intermetallic CaCu4Al7Pb (P1) (pair arrangement: intermediate) was studied in r²SCAN, where its minimum distance between the two lead atoms equals 3.377 Å.
Al16As9Ga9P18Pb2 (Cm) (long dopant–dopant distance) was studied in PBEsol, where its minimum distance between the two lead atoms equals 6.803 Å.
O8PbSiSn5 (Imm2) (long dopant–dopant distance) was studied in HSE06, where its minimum distance between the two lead atoms equals 7.329 Å.
As7Pb2Sb7Y12 (P-1) (pair in the close arrangement) was studied in r²SCAN, where its minimum distance between the two lead atoms equals 4.085 Å.